Formula  Symmetry  Case  Functional  Mean atomic volume [Å³ per atom]
GaO (gallium monoxide)  Imm2  +1% uniaxial strain along [010]  r2SCAN meta-GGA  15.4